DFT results

| crystal | space group | system | theory | result |
|---|---|---|---|---|
| NiSc2P(001) | Amm2 | sites: 1 | RPA, on RPBE's structures | ΔE_H* (RPA) -0.74 eV |
| Sb2PSe2 | C2/m | - | HSE06 | calculated direct band gap 0.55 eV |
| V2CuAg2BaO8 | P-1 | - | r2SCAN | rigidity modulus 23 GPa; Young's modulus E 61 GPa |
| dicobalt boride (Co2B) | I4/mcm | (211) surface plane | r2SCAN | specific surface energy 2.61 J m⁻² |